First-principles data

Crystal; Symmetry; System; Functional; Remark; Result
gaseous Co(C2H4)⁻; -; triplet, anion of: (ethylene)cobalt; r2SCAN-D4//ωB97X-D3(BJ); "the singlet is spin-contaminated, so the true gap may differ much; a ground state's spin is unsure"; ΔE(triplet → singlet) excluding zero-point energy 0.25 eV
PSG with a 1:8 P:Si atomic ratio (modeled as Si32P4O74); -; one H2O molecule; PBE0-D3(BJ) on r2SCAN+rVV10 geometries; "not checked against measurements; the glass is a bond-switching model"; incorporation energy at the lowest-energy site (relative to the isolated gas species, negative if bound, median of 5 supercells) -0.52 eV
alpha-quartz SiO2; P3221, no. 154; (V_{O}–B_{Si}) defect complex, charge state 0, C1 symmetry; PBEsol at r2SCAN's lattice; -; average B–O bond length over 3 bonds to the defect B 1.371 Å
BN; F-43m, no. 216; Ni_{i}; HSE; "a lower state may be missing; less sure for a partly filled d or f shell; the host's gap may be too narrow; this method missed its lab check"; "(+1/+2) charge transition level above the VBM 1.66 eV; (+1/+2) charge transition level below the CBM 4.13 eV; (0/+1) charge transition level above the VBM 1.92 eV; donor ionization energy (0/+1) 3.87 eV"
organosilicate glass (SiCOH) with two methyl groups to three Si (modelled as Si27C18O45H54); -; reaction Si-CH3 + NH3 → Si-NH2 + CH4 of one molecule with one Si-CH3 bond, at one 1.84 Å bond picked as typical, with the attacked Si bonded to 3 O and 1 C, and the leaving C to 3 H and 1 Si at angles of 109°, 110° and 113° to the bond; transition-state theory on r2SCAN+rVV10; "not checked against measurements; the glass is a bond-switching model; may be several orders of magnitude too high; no tunnelling or back reaction"; "decadic logarithm of the rate coefficient in s⁻¹ for a molecule in the site neighbouring the bond at 25 °C -29.4; log10 of the reaction rate per bond in s⁻¹ at 25 °C, in equilibrium with the gas at 1 bar -32.1"
Li adatom on free-standing 1H-WS2 monolayer with a WS_6 vacancy, one W removed with all six nearest S; -; at its final position after adsorption; r2SCAN+rVV10; this method missed its lab check; distance from the sheet's mid-plane 0.62 Å
wurtzite ZnO; P63mc, no. 186; Ge_{Zn}, 1×10²⁰ cm⁻³ of defects in the +2 charge state, neglecting phonon-carrier scattering; PBEsol (partly with r2SCAN force constants) + T-matrix and Boltzmann transport; "the same calculation in r2SCAN missed its lab check on dopants that give free carriers; the defect's scattering is probably a little low"; "average phonon-defect scattering rate at 1.5 THz due to force-constant changes only 1.3 ns⁻¹; average phonon-defect scattering rate at 2 THz due to force-constant changes only 4.6 ns⁻¹; average phonon-defect scattering rate at 3 THz due to force-constant changes only 41 ns⁻¹; average phonon-defect scattering rate at 4 THz due to force-constant changes only 46 ns⁻¹"
transformation of CH3C(O)OOH plus SiH(GeH3)2(SiH3) into CH3COOH plus SiH(GeH3)(SiH3)(OGeH3) under aqueous conditions; -; 1 molar in pure water, molecules treated as undissociated, explicit solvent omitted; LC-ωPBE-D3(BJ)/SMD//B3LYP-D4; checked against only a few measurements; free energy of reaction ΔG_r (T = 25 °C) -404.3 kJ mol⁻¹
clean C54 TiSi2(001) surface; -; "surface Ti atom (bonded to 7 Si, and to F and N of the adsorbate; 0.1 Å above the adsorbate-free surface's top heavy atom) beside reacted NF3 (split into N (on Si and Ti), F (on Si) and 2 × F (on Ti)), surface coverage 0.64 nm⁻²"; PBEsol ΔSCF on r2SCAN+rVV10 geometries; "its lab check passed, but had no case like this; the thin slab distorts; the surface is metastable, as it has a lower form; other products may be lower"; Ti 2p3/2 chemical shift referenced to the substrate's own Ti 2p3/2 line 1.15 eV
gaseous Ni(CO)3(py); -; name: tricarbonyl(pyridine)nickel; binary-encounter-Bethe (BEB) theory on Hartree-Fock orbitals with an ωB97M-V threshold; "not checked against measurements; its ionization threshold is unsure; Hartree-Fock's electronic state may differ from DFT's"; "total ionisation cross section σ_ion for 8 eV electrons 0.153 Å²; total ionisation cross section σ_ion for 10 eV electrons 0.519 Å²; total ionisation cross section σ_ion for 12 eV electrons 1.24 Å²; total ionisation cross section σ_ion for 15 eV electrons 2.53 Å²; total ionisation cross section σ_ion for 20 eV electrons 5.78 Å²; total ionisation cross section σ_ion for 30 eV electrons 12.5 Å²"
pyridine adsorbed on Si(111), with one CH3 on each top Si atom; -; molecular adsorbate, areal density 0.87 nm⁻²; rev-vdW-DF2//r2SCAN+rVV10; not checked against measurements; electronic adsorption energy ΔE_ads, exothermic negative -0.31 eV
Mg/Ta co-substituted AlN in the layered hexagonal phase, kept flat, with cation-site fractions of 25% and 12.5%, respectively; -; in-plane cell vectors of the wurtzite phase's (0001) plane scaled by -1% biaxial strain, one special quasi-random Al30Mg12Ta6N48 cell; r2SCAN+rVV10; -; "N effective coordination number 3.6; average bond length of N 1.869 Å"
amorphous SiBCN with 8% H (modelled as Si28B24N54C8H10); -; reaction B-N + H2 → B-H + H-N of one molecule with one B-N bond, at one 1.46 Å bond picked for a low transition state, with the attacked B bonded to 1 N and 2 C, and the leaving N to 1 B and 2 Si at angles of 98° and 130° to the bond, at the transition state; r2SCAN+rVV10; "the glass is a bond-switching model; the attacked bond doesn't fully break"; "imaginary frequency (rest of the glass fixed) 1285 cm⁻¹; separation between the B under attack and the departing N 1.62 Å; B(attacked)–H(attacking, from the molecule) distance 1.32 Å; H···H distance (attacking atom of the molecule to transferred atom) 1.05 Å; N···H distance (leaving atom to transferred atom) 1.33 Å"
HCl-induced indium–oxygen bond cleavage in [In(OH)3–OSi(OH)3]⁻ (a molecular model of indium silicate) in aqueous medium; -; pathway with the new ligand coordinating to the metal first, 3 additional explicit waters, preformed etchant complex at 1 mol/L; LC-ωPBE-D3(BJ)/SMD//B3LYP-D4; "this method missed its lab check; includes the metal's uptake of water; the metal may hold too few waters; forms with a further bridge, which can be much lower, were left out"; Gibbs free energy change from the separated reactants to the product complex at 25 °C -54.7 kJ mol⁻¹
gas-phase ion-pair formation e⁻ + SiMe3(tBu) → SiMe2(tBu)⁺ + CH3⁻ + e⁻; -; -; ωB97M-V//ωB97X-D3(BJ); not checked against measurements; reaction threshold energy from thermochemistry at 0 K 9.88 eV
non-crystalline HfO2 with 6.7 surface OH groups per square nanometer; -; reaction O-H* + HfCl4 → O-HfCl3* + HCl, A = 1.19 nm² per cell; r2SCAN+rVV10; one patch of a glass that a learned potential made; "Bader partial charge on the reacting Hf atom in the transition-state structure 2.51 e; Bader partial charge on the reacting Cl atom in the transition-state structure -0.53 e"
adsorbate-free Mo(110); -; C atom (bonded to H, N and C, and to 2 Mo of the surface) of intact adsorbed pyridine, surface coverage 0.89 nm⁻²; r2SCAN on r2SCAN+rVV10 geometries; -; "ground-state q_Bader(C) 0.12 e; Bader charge of C with the core hole (hole charge included) -0.86 e; adsorbate Bader electron gain in the core-hole state (overstates charge transfer) 0.81"
Nb; Im-3m, no. 229; unsupported nanowire of diameter 1.73 nm with its axis along [111], made, 37 atoms per unit cell; PBEsol on rescaled r2SCAN geometries; not checked against measurements; "excess energy with respect to bulk at 0 K 0.623 eV/atom; excess energy normalized by the nominal surface area at 0 K 2.41 J m⁻²"
CHNH2* → NH2* + CH* on the Si-terminated TiSi(210) surface (b < c < a); -; -; rev-vdW-DF2; -; "transition-state C–N bond length for the bond being broken 2.16 Å; magnitude of the TS imaginary frequency with the slab atoms held fixed 329 cm⁻¹; Bader charge on the adsorbate in the transition state (net) -1.41 e; ZPE difference between transition state and initial state -0.11 eV"
pristine TiN(100); -; "MoCl5 adsorbed on a full inhibitor layer of aniline (bound by aniline → C6H6N* + ½ H2; 4.5 per nm²), supercell area 1.78 nm², p_gas = 10 Pa"; transition-state theory on optB88-vdW//r2SCAN+rVV10; "not checked against measurements; it binds more strongly between the inhibitors; its electronic state is in doubt; the adsorbed precursor is ionized, so this holds only at about one per cell; with estimated vibrations"; log10 θ_mol,eq (fractional, non-reactive) at 400 °C -5.1
ring cleavage of cyclo[CCHCHCHCH](a) to give CHCHCHCCH(a) on IrSi (Si-terminated (011) surface, cell edges b < a < c); -; -; harmonic transition-state theory on rev-vdW-DF2; "this method missed its lab check on barriers; the barrier may be too low, as DFT didn't follow the whole path"; "log10 of the forward rate coefficient in s⁻¹ at 200 °C 2.1; log10 of the forward rate coefficient in s⁻¹ at 300 °C 4.0; log10 of the forward rate coefficient in s⁻¹ at 400 °C 5.3; log10(k_rev/s⁻¹) at 300 °C 5.5"
non-crystalline In–Ga–Zn oxide with [In]:[Ga]:[Zn] = 1:3:2; -; "O atom (bonded to 1 In and 2 Ga; 3.01 Å from the defect) at an O vacancy (charge 0; the missing O was bonded to 1 In, 1 Ga and 2 Zn; nearest metals Ga at 1.5 Å, Zn at 1.5 Å, Zn at 2.3 Å, In at 2.7 Å and Ga at 3.4 Å)"; HSE06 on r2SCAN geometries; "such values missed their lab check; a learned potential made the glass"; NQCC C_Q for ¹⁷O 5.69 MHz
β-Si3N4(0001) (6.0 NH2/nm², 6.0 NH/nm²); -; "C atom (in C5H5Ru; bonded to H, 2 C and Ru; one of 5 alike) of the adsorbed product of the step N-H* + RuCp2 → N-Ru(C5H5)* + CpH, surface coverage 0.67 nm⁻²"; r2SCAN ΔSCF on r2SCAN+rVV10 geometries; "not checked against measurements; the product may have lower forms"; "core-level C 1s binding-energy shift (relative to C bonded to H, 2 C and Ru in gaseous RuCp2) -1.15 eV; initial-state part of the C 1s shift (relative to C bonded to H, 2 C and Ru in gaseous RuCp2) -0.28 eV; final-state (screening) part of the C 1s shift (relative to C bonded to H, 2 C and Ru in gaseous RuCp2) -0.87 eV"
coherent epitaxial Fe film on Au(110); -; -; r2SCAN+rVV10; "this method missed its lab check on wetting; two layers have merged into one denser, buckled layer"; formation energy per atom of monolayer 3 relative to the unstrained bulk metal -0.21 eV